Simulation summary

Within HSE, InAl2As2Bi (Pm) (on the lattice of InAl2As2Sb) is found to have a calculated lowest direct bandgap of 0.273 eV. ordered Cd0.75Hg0.25Se (Cm) was studied in r²SCAN, where its volume per atom equals 29.0 Å^3/atom.